GGA-PBEsol predicts that Zr substituting for Cr (12-fold site) in Cr23C6 (Fm-3m) (1 in 23) has a ΔE_sub of 0.94 eV.
r²SCAN+D3(BJ)-ATM gives tin-site bismuth in monoclinic SnGa2CdO6 (C2/c) (1 in 4) (remark: doubtful: it includes the strain energy of another functional's geometry) a ΔE_sub of 2.80 eV.
PET-OMat-S (machine-learned potential) predicts that tantalum-site tungsten (site 1 of 2) in tetragonal Nb4Ta3 (I4/mmm) (1 in 15) has a ΔE_sub of -0.02 eV.
HSE06 predicts that scandium-site niobium in tetragonal Ag2ScSb (P4/mmm) (1 in 8) has a ΔE_sub of 2.31 eV.
HSE06 predicts that Te substituting for S (next to 2 Cu and 1 V) in RbCu2VS4 (Ama2) (1 in 16) has a ΔE_sub of 0.90 eV.
r²SCAN gives cobalt-site zinc in rhombohedral Co2IrSc4 (R-3m) (1 in 8) a ΔE_sub of -0.73 eV.
r²SCAN gives Pb substituting for Ag in Ag2HgSnSe2Te2 (C2) (1 in 8) a ΔE_sub of 0.14 eV.
rev-vdW-DF2 gives antimony-site bismuth (site 1 of 2) in monoclinic Ti11Sb5 (C2) (1 in 10) (remark: doubtful: it includes the strain energy of another functional's geometry) a ΔE_sub of 1.21 eV.
optB88-vdW predicts that tin-site aluminum (4-fold site) in orthorhombic Sn2Mg2Sr (Cmme) (1 in 12) (remark: doubtful: it includes the strain energy of another functional's geometry) has a ΔE_sub of 0.09 eV.
r²SCAN predicts that aluminum-site cobalt (site 2 of 2) in D022 niobium trialuminide (1 in 27) has a ΔE_sub of 1.19 eV.
rVV10 predicts that tin-site bismuth (site 2 of 2) in monoclinic Sn2NbZrS8 (Pm) (1 in 8) has a ΔE_sub of 0.28 eV.
r²SCAN gives palladium-site nickel (site 1 of 4) in tetragonal Sn2CuPd9 (P4/mmm) (1 in 18) a ΔE_sub of 0.18 eV.